DFT results

Compound; Space group; Case; Theory; Remark; Result
cubic antiperovskite Ba3SnO; -; isolated Al impurity; r2SCAN+rVV10; "it replaces Sn; with a chemical potential of -2.71 eV for the replaced atom"; impurity solution energy relative to its pure element -0.40 eV
MgCd2Cl6; C2/m, monoclinic; -; r2SCAN+rVV10; -; "out-of-plane distance between a layer's outermost nuclei 2.93 Å; single-layer strain on separation from the parent crystal -0.2 %; stacking period per layer in the parent crystal 5.84 Å; closest interlayer contact distance 3.64 Å"